Calculated properties

r2SCAN+rVV10 predicts that a free-standing (110) slab of polar orthorhombic (Pca21) Hf0.5Zr0.5O2 with 8 cation layers ([001] polar axis, layer-by-layer Hf/Zr ordering, biaxial strain ε = +1.5%, adsorbate-free) (remark: not checked against measurements) has a surface energy per unit area (mean of both faces, relative to the equally strained crystal) of 1.88 J/m^2, a relative energy (unstrained monoclinic P21/c bulk taken as zero) of 615.3 meV per cation, a ΔE_bulk of the parent crystal at the same strain vs. the strain-free m-phase (P21/c) of 59.5 meV per cation and an absolute vacuum-level difference between the two surfaces of 0.00 eV.

r2SCAN+rVV10 gives an M-phase (P21/c) HfO2 (-101) film with 6 layers of metal ions and vacuum on both sides (clean surface) (remark: not checked against measurements) a surface energy per unit area (mean of both faces) of 1.79 J/m^2, an E_rel (reference: bulk monoclinic P21/c) of 645.1 meV per cation and an absolute vacuum-level difference between the two surfaces of 0.00 eV.

r2SCAN on r2SCAN+rVV10 geometries predicts that a freestanding (100)-oriented antipolar Pbca ZrO2 thin film with a thickness of 6 cation layers (indexed using lattice constants 10.1 × 5.3 × 5.1 Å, uncoated, variable-cell relaxation in plane, as-cut area basis) (remark: not checked against measurements) has a surface energy per unit area (mean of both faces) of 1.85 J/m^2, an E_rel (reference: bulk monoclinic P21/c) of 556.2 meV per cation, a ΔE_bulk of the parent phase relative to the m-phase (P21/c) of 39.8 meV per cation and an absolute vacuum-level difference between the two surfaces of 0.00 eV.

LDA on rescaled PBEsol geometries predicts that the (310) face of W (space group Im-3m) (stepped surface with (110) terraces, unreconstructed) (remark: not checked against measurements) has a surface energy per unit area of 4.18 J/m^2. Experimentally, W (Im-3m) has a mean surface energy of 2.9 J/m² (crystal-vapor).